crystal; space group; case; theory; remark; tantalum-181 axial hyperfine constant (A∥ − a)/2 [MHz]
HfZrO4; Pc; point defect Ta(Hf), polar orthorhombic phase, Hf and Zr in alternate (001) planes, charge -1, spin 1, about C1 symmetry, nucleus: Ta with 7 O at 2.11 to 2.30 Å, part of the defect and with the most spin; HSE06; "transition-metal guests' couplings missed their lab check; the orbital term is left out, and may be large; the isotropic part lacks core polarization; in a test radical the isotropic part was over 25% off the all-electron value"; 15.6